Compound & Space group & Case & Functional & Remark & ²⁹Si isotropic hyperfine coupling constant [MHz] & Anisotropic HF interaction constant b for ²⁹Si (defined by A∥ = a + 2b) [MHz] \\
\hline
diamond cubic Si & Fd-3m & In on Si's site next to Te on Si's site, charge 0, spin 1/2, about C3v symmetry, nucleus: Si with 4 Si at 2.35 to 2.36 Å, 3.63 Å from the atom with the most spin, mean of 6 alike & HSE06 hybrid DFT & the cell is far too small for this state; the isotropic part lacks core polarization & -11.1 & -0.52 \\
β-carborundum & - & Mn at the Si position (MnSi), 3C polytype, charge +1, spin 1, about Td symmetry, nucleus: Si with 4 C at 1.88 to 1.89 Å, 4.36 Å from the atom with the most spin, mean of 6 alike & PBEsol on HSE06 geometries & may be spin-contaminated; the isotropic part lacks core polarization & -0.53 & -0.21 \\
quartz (silicon(IV) oxide) & P3$_2$21, no. 154 & Cd at the Si position (CdSi), charge +1, spin 3/2, about C1 symmetry, nucleus: Si with 4 O at 1.60 to 1.67 Å, 1.67 Å from the atom with the most spin & DD-PBE0 on HSE06 geometries & a lower, rearranged state exists; the isotropic part lacks core polarization & 12.5 & 0.41 \\